DFT results

CdZnSSe (11$\bar{2}$0) surface (space group R3m), film thickness 6.0 Å by DFT-PBEsol → ionization potential 5.78 eV